First-principles data

With ωB97M-V//ωB97X-D3(BJ), we obtain for the gas-phase dissociative ionization e⁻ + BCl(NEt2) → B(NEt2)⁺ + Cl + 2 e⁻ (remark: not checked against measurements) a thermochemical threshold energy at 0 K of 11.67 eV.
Calculations on the reaction RuCl(CO)₃(g) + e⁻ → RuCl(CO)₂(g) + CO⁺(g) + 2e⁻ with ωB97M-V//ωB97X-D3(BJ) (remark: not checked against measurements) yield a thermochemical threshold energy at 0 K of 15.38 eV.
With ωB97M-V//ωB97X-D3(BJ), we obtain for the ionizing electron–InH₂(NH₃) collision in the gas phase that yields the InH₂ cation, a neutral NH₃ fragment and 2 free electrons (remark: not checked against measurements) a thermochemical threshold energy at 0 K of 7.24 eV.
Calculations on the gas-phase dissociative electron attachment e⁻ + GeH3Br → GeH2Br + H⁻ with r2SCAN-D4//ωB97X-D3(BJ) (remark: not checked against measurements) yield a thermochemical threshold energy at 0 K of 2.67 eV.
With PBE0-D3(BJ)//ωB97X-D3(BJ), we obtain for the reaction Fe(C₂H₄)(CO)₃(g) + e⁻ → Fe(CO)₃(g) + C₂H₄⁺(g) + 2e⁻ (remark: not checked against measurements; a ground state's spin is unsure) a thermochemical threshold energy at 0 K of 11.39 eV.
Calculations on the gas-phase dissociative ionization e⁻ + ZnPh → Zn⁺ + Ph + 2 e⁻ with CCSD(T)//ωB97X-D3(BJ) (remark: not checked against measurements) yield a thermochemical threshold energy at 0 K of 10.58 eV.
With B2GP-PLYP-D3(BJ)//ωB97X-D3(BJ), we obtain for the reaction AuCl₂(g) + e⁻ → AuCl(g) + Cl⁻(g) (remark: not checked against measurements) a thermochemical threshold energy at 0 K of -1.06 eV.
With CCSD(T)//ωB97X-D3(BJ), we obtain for dissociative electron attachment to gas-phase H₃PO₄ yielding HOPO₂OH⁻ + H (parent molecule: phosphoric acid) (remark: not checked against measurements) a thermochemical threshold energy at 0 K of 0.59 eV.
Calculations on the gas-phase dissociative ionization e⁻ + Ga(CH2SiMe3)Cl2 → Ga(CH2SiMe3)Cl + Cl⁺ + 2 e⁻ with PBE0-D3(BJ)//ωB97X-D3(BJ) (remark: not checked against measurements) yield a thermochemical threshold energy at 0 K of 17.29 eV.
With B2GP-PLYP-D3(BJ)//ωB97X-D3(BJ), we obtain for the gas-phase ion-pair formation e⁻ + AlMe(OAc) → Al(OAc)⁺ + CH3⁻ + e⁻ (remark: not checked against measurements) a thermochemical threshold energy at 0 K of 9.72 eV.
Calculations on the gas-phase dissociative electron attachment e⁻ + V(NMe2)2 → V(NMe2)⁻ + NMe2 with r2SCAN-D4//ωB97X-D3(BJ) (remark: not checked against measurements) yield a thermochemical threshold energy at 0 K of 2.74 eV.
With CCSD(T)//ωB97X-D3(BJ), we obtain for the electron-impact fragmentation of SiF₂Br₂ gas into the cation SiF₂Br⁺ and the atomic anion Br⁻ (remark: not checked against measurements) a thermochemical threshold energy at 0 K of 9.18 eV.